Computed values

## scission of surface-bound Ir(CH2CHCH2)(CO)3 into surface-bound Ir(CH2CHCH2)(CO)2 and CO on Ir(100)
RPBE//rev-vdW-DF2 results
remark: it probably has a faster way to split
E_a from the adsorbed reactant: 0.04 eV
E_TS relative to the gas-phase reactant: -2.95 eV

## reaction MoH2Cp2* → MoH2(cyclo[CCHCHCHCH])(Cp)* + H* on Mo(321) precovered with 10.8 H per nm², 1.67 nm² cell
r2SCAN+rVV10//rev-vdW-DF2 results
remark: the same calculation in rev-vdW-DF2 missed its lab check on clean surfaces' barriers; an adsorbate's ring lies on the surface, and has nearly left its metal
E_a from the adsorbed reactant: 0.40 eV

## scission of surface-bound CH3CH(C)NCHCNC(CH)CH2 into surface-bound CH3CH(C)NCHCNCCH2 and CH on Ni(111)
RPBE//rev-vdW-DF2 results
E_a from the adsorbed reactant: 0.43 eV

## dissociation of adsorbed SiH3Cl into adsorbed SiH2Cl and H on PF3-precovered Ni/Si-terminated NiSi(111) (2.6 PF3/nm²), 1.16 nm² cell
rev-vdW-DF2 results
remark: this method missed its lab check on clean surfaces' barriers; an adsorbed state may be short-lived
E_a from the adsorbed reactant: 0.49 eV